{"compound": "α-Ge", "system": "defect pair of substitutional In and substitutional N, at the measured lattice, charge -1, spin 1/2, about C3v symmetry, nucleus: Ge with 4 Ge at 2.44 to 2.50 Å, 2.5 Å from the atom with the most spin, mean of 6 alike", "method": "PBEsol on HSE06 geometries", "remark": "the cell is far too small for this state; sensitive to the k-mesh; rough, as it's sensitive to the k-mesh; the isotropic part lacks core polarization", "isotropic ⁷³Ge hyperfine coupling a [MHz]": -12.2, "axial ⁷³Ge hyperfine coupling b (A∥ = a + 2b) [MHz]": -0.45}